Computed values

compound & symmetry & system & functional & volume [Å³/atom] \\
\hline
BaSrAgBi & F-43m & at 2 gigapascals & LC-ωPBE+SOC & 32.7 \\
Pb$_{2}$ZrTiO$_{6}$ & Cm & under biaxial strain of -1.5% in the (010) plane & hybrid DFT (HSE06) & 13.5 \\
ordered ZnS$_{0.5}$Se$_{0.5}$ & P-4m2 & at 3 gigapascals & DFT (PBEsol) & 20.0 \\
Ni$_{4}$Zn$_{3}$Al & I4/mmm & at 5 gigapascals & HSE03 & 11.5 \\
MgAu$_{2}$Se$_{4}$ & I4$_{1}$/a & - & MACE-MPA-0 (machine-learned potential) & 23.2 \\
CH$_{3}$Cl & Cmc2$_{1}$ & at 3 gigapascals & PET-OMat-S+D3(BJ) (machine-learned potential) & 9.7 \\
Y$_{3}$PtNi$_{2}$ & P4/mmm & - & DFT (PBEsol) & 19.3 \\
Ca2Rh2Hg & Immm & - & BLYP & 22.7 \\